compound, case, theory, remark, total spin magnetic moment (q = +1) [μB], "shortest bond length of the O atom, to N, charge state +1 [angstrom]", "Q(O) from IAO analysis, charge state +1 [e]", "maximum Hirshfeld spin moment on a single atom (N), charge state +1 [μB]"
interstitial O near the HfO₂/GaN(0001) interface, "1.0 Å into the amorphous HfO2 from interface 1, the Ga face, (0001), of GaN against HfO2, bonded to 2 Ga + 1 N at charge +2, bonded to 1 Ga + 2 Hf at charge -2", HSE06 hybrid DFT, one site in one model; its depth differs with its charge, 1, 1.347, -0.40, 0.65